| Formula | Symmetry | System | Theory | Remark | Result |
|---|---|---|---|---|---|
| antipolar Pbca Hf0.5Zr0.5O2 co-doped with 12.5% Y and 6.25% Ti on the cation sublattice and charge-compensated by 3.12% vacancies on the O sublattice | - | stress-free, one quasi-random Hf13Zr13Y4Ti2O62 cell | HSE06 on r2SCAN+rVV10 geometries | not checked against measurements | offset of the highest occupied level from that of the polar Pca2_1 phase, aligned at the anions -0.07 eV; E_CBM − E_CBM(polar Pca21 phase), aligned at the anions -0.20 eV |
| Ga0.75Sc0.25N (wurtzite), La content 12.5% of cation sites | - | stress-free, one quasi-random Ga30Sc12La6N48 cell | r2SCAN+rVV10 | - | crystal density 5.489 g/cm^3; effective polar phonon frequency normal to the c axis 466 cm^-1; c-axis effective polar phonon wavenumber 399 cm^-1 |
| (0001) surface of β-Si3N4 with NH2 and NH coverages of 6.0 and 6.0 nm⁻² | - | Cl atom (in BClH2N; bonded to B) of the adsorbed product of the step N-BCl2* + NH3 → N-BCl(NH2)* + HCl (earlier: BCl3 binds at N-H and loses Cl as HCl), coverage 0.67 per nm² | HSE06 ΔSCF on r2SCAN+rVV10 geometries | its lab check passed, but had no case like this; the product may have lower forms | binding energy Eb of the chlorine 2p3/2 level with respect to the vacuum level of the surface without adsorbates (calibrated to one measured line) 203.64 eV |
| S_Ni at the Σ3 (112)[1-10] STGB in CsCl-type NiAl | - | most stable site, one solute atom per 0.80 nm² | r2SCAN meta-GGA | - | closest S-Ni separation at the solute atom 2.11 angstrom; closest S-Al separation at the solute atom 2.29 angstrom; atoms-in-molecules (AIM) charge of the S solute atom -1.59 e; V_Voronoi of the S solute 12.8 Å3 |
| gas-phase dissociation SiMe2(SH) → SiMe(SH) + CH3 | - | - | ωB97M-V//ωB97X-D3(BJ) | not checked against measurements | bond dissociation energy (BDE) at 0 K 2.11 eV |
| the transition state of the gas-phase protolysis TaCl5 + (CH3)2NNH2 → Ta(CH3N(CH3)NH)Cl4 + HCl | - | singlet path | ωB97X-D3(BJ) | - | r(H–Cl) for the bond being formed 1.46 angstrom; Mayer bond order of the incipient H···Cl bond 0.63 |
| amorphous WO3 with 4.1 OH per nm² (a model of tungsten's native oxide) | - | reaction O-H* + MoO2Cl2 → O-MoO2Cl* + HCl at a full inhibitor layer of butanethiol (bound by BuSH + OH* → C4H9S* + H2O; 4.1 per nm²), less one molecule per cell,, 1.46 nm² cell | r2SCAN+rVV10 | not checked against measurements; one patch of a glass that a learned potential made | ΔETS (vs. separated reactants) 0.29 eV; activation energy Ea referenced to the adsorbed state 1.18 eV; shift of the transition-state energy by the inhibitor, inhibited less uninhibited surface, each at its best site 0.58 eV; adsorbed-product state energy with respect to the isolated reactants -0.99 eV; reaction energy from the separated reactants to the separated products -0.57 eV |
| cleavage of the OsI3–I bond in gas-phase OsI4 | - | - | ωB97M-V//ωB97X-D3(BJ) | not checked against measurements | bond dissociation energy (BDE) at 0 K 1.90 eV |
| polar Pca2₁ phase of ZrO2 with 6.25 cat.% Ti | - | (001) film at +2% biaxial strain, one quasi-random Zr30Ti2O64 cell, uniform polarization reversal with oxygen crossing the cation planes, through Pbcm | r2SCAN meta-GGA | not checked against measurements | polarization switching barrier 164.3 meV per formula unit; E_reversed − E_initial (dopants fixed in place) 0.2 meV per formula unit; Psp (half the switching charge along c) 78.0 μC/cm2 |
| shandite-type Rh3In2S2 | - | r2SCAN structure | LAK + Boltzmann transport with a constant mean free path | the same calculation in r2SCAN missed its lab check | apparent carrier conc. n_Hall at 295 K (from magnitude of avg. RH) 1.18 ×10²² cm⁻³; Hall mobility μH at 295 K per nanometer of mean free path 2.56 cm² V⁻¹ s⁻¹ |
| HfSiO4 | I41/amd | vacancy of Hf next to a vacancy of O, charge -3, spin 1/2, about Cs symmetry, nucleus: O with 1 Si at 1.58 Å and 1 Hf at 1.97 Å, 3.5 Å from the atom with the most spin, mean of 2 alike | HSE06 hybrid DFT | - | oxygen-17 hyperfine interaction tensor eigenvalue closest to zero -2.13 MHz; intermediate-magnitude principal value of the ¹⁷O hyperfine tensor -2.19 MHz; oxygen-17 hyperfine interaction tensor eigenvalue farthest from zero -6.11 MHz; core-polarization contribution to the ¹⁷O isotropic hyperfine coupling constant 0.85 MHz |
| polar orthorhombic (Pca21) Hf0.5Zr0.5O2 with Gd on 12.5% of the cation sites and Nb on 12.5% of the cation sites | - | stress-free, one quasi-random Hf12Zr12Gd4Nb4O64 cell | DFT (PBEsol) | not checked against measurements | a lattice parameter 5.266 angstrom; lattice constant b 5.065 angstrom; unit-cell parameter c 5.088 angstrom |
| gaseous TiF2(OH)2⁺ | - | doublet, cation of: difluorodihydroxotitanium | ωB97X-D3(BJ) | - | Hirshfeld charge on Ti 0.94 e; Hirshfeld net atomic charge on each fluorine -0.15 e; Hirshfeld charge of the least positive hydroxo (OH) ligand 0.01 e; most positive Hirshfeld partial charge on a single hydroxide ligand 0.35 e; Hirshfeld atomic spin population of titanium 0.00; Hirshfeld Nα − Nβ for each F atom 0.00 |
| gaseous PH2(NH2) | - | name: aminophosphine | ωB97X-D3(BJ) | - | distance from central P to ligand H 1.424 angstrom; r(P-N) 1.704 angstrom; angle H-P-H 93 deg; θ_min(H–P–N) 99 deg; largest H–P–N bond angle 103 deg |
| one Sn atom on suspended single-layer 1H-MoS2 with a vacancy cluster of one Mo plus three nearest-neighbour S atoms, cut from the top face | - | where it lands from below | r2SCAN+rVV10 | - | atoms-in-molecules (AIM) charge on Sn 0.70 e; Hirshfeld spin population of Sn, N↑ − N↓ 0.00 μ_B; spin moment of the whole cell (N↑ − N↓) 0 μ_B; d_min(Sn–S) 2.67 angstrom; d_min(Sn–Mo) 3.19 angstrom |
| Sn:HfO2 in the non-polar Pbcn phase, 25% Sn on cation sites | - | stress-free, one quasi-random Hf24Sn8O64 cell | HSE06 on r2SCAN+rVV10 geometries | not checked against measurements | energy relative to the polar orthorhombic Pca2_1 phase -94.6 meV per formula unit |
| Ir-Al compound IrAl | Pm-3m, no. 221 | chlorine atoms randomly occupying iridium lattice sites, 2.8 per 100 lattice sites, or 6% of the Ir sites, atoms at rest, averaged over directions | r2SCAN + Kubo-Greenwood on PBEsol geometries | not checked against measurements; the extrapolation to zero broadening is over 20% unsure; spin-orbit coupling, which is left out, would probably raise it; many defects may have changed form on relaxing | electrical resistivity in the T → 0 limit 79.4 μΩ·cm; ratio of residual resistivity ρ0 to defect content 28 μΩ cm per % of sites |
| the aqueous reaction Si(CH3)2(NH2)(NHSiH3) + H3PO4 → Si(CH3)2(NH2)(OP(O)(OH)2) + SiH3(NH2) | - | undissociated molecules at 1 mol/L in pure water, no explicit solvent | PBE0-D3(BJ)/SMD//B3LYP-D4 | checked against only a few measurements | free energy of reaction ΔGr (T = 25 °C) -76.5 kJ/mol |
| non-crystalline In–Ga–Zn oxide with [In]:[Ga]:[Zn] = 1:2:1 | - | O atom (bonded to 2 In and 2 Ga; to 1 In and 2 Ga without the defect; 3.10 Å from the defect) at an O vacancy holding one H (charge +1; as H on metal; the missing O was bonded to 1 In and 2 Ga; nearest metals Ga at 1.9 Å, In at 2.0 Å, Ga at 2.9 Å, In at 3.1 Å and Zn at 3.3 Å) | HSE06 on r2SCAN geometries | such values missed their lab check; a learned potential made the glass; includes a lasting rearrangement of the glass | C_Q(¹⁷O) 3.07 MHz |
| bare, unpassivated (-111) surface of the monoclinic polymorph of HfO2 | - | surface O atom (bonded to 2 Hf; level with the surface's top heavy atom; one of 3 alike) | HSE06 ΔSCF on r2SCAN+rVV10 geometries | its lab check passed, but had no case like this | O 1s CEBE (vs. vacuum, calibrated to one measured line) 534.31 eV; ΔEB(O 1s) relative to the substrate line -1.18 eV |
| Cu(111) (clean surface) | - | reaction CoCp2 → Co(C5H5)* + C5H5* (CoCp2 = bis(cyclopentadienyl)cobalt) at a full inhibitor layer of butanethiol (bound by BuSH → C4H9S* + ½ H2; 6.1 per nm²), less one molecule per cell,, 1.48 nm² cell, gas at 10 Pa | transition-state theory on optB88-vdW//r2SCAN+rVV10 | not checked against measurements; a surface atom is drawn up, over an unknown barrier; from a constrained structure, not a true saddle; with estimated vibrations | decadic logarithm of the rate coefficient in s⁻¹ for reaction out of the adsorbed state at 250 °C -23.5 |
| amorphous In-Ga-Zn oxide (In:Ga:Zn = 1:3:2) | - | In atom (with a share of the trapped electrons; neighbours O at 2.12, 2.15, 2.20 and 2.25 Å; nearest metal Ga at 2.64 Å; 2.21 Å from the defect) at an O vacancy (charge 0; the missing O was bonded to 3 In and 1 Ga; nearest metals Ga at 1.7 Å, In at 2.2 Å, In at 2.5 Å, In at 2.6 Å and Zn at 3.1 Å) | HSE06 ΔSCF on r2SCAN geometries | not checked against measurements; a learned potential made the glass | In 3d binding energy relative to the average for indium in the defect-free film -0.43 eV |
| gaseous IrS3⁻ | - | triplet, anion of: iridium trisulfide | r2SCAN-D4//ωB97X-D3(BJ) | the singlet is spin-contaminated, so the true gap is probably about twice this | electronic energy of the singlet state with respect to the triplet state 0.23 eV |
| zinc-blende InP | - | O(P)-H(i), in its lowest form at each charge | DD-r2SCAN | - | lowest eigenvalue of the elastic dipole tensor in charge state +2, with the Fermi level at the VBM (positive for lattice expansion) 2.0 eV; elastic dipole tensor, middle principal component, q = +2, EF at VBM, positive if the defect expands the lattice 5.9 eV; highest elastic dipole principal value for the defect with charge +2, Fermi level at the top of the valence band (expansion positive) 7.4 eV |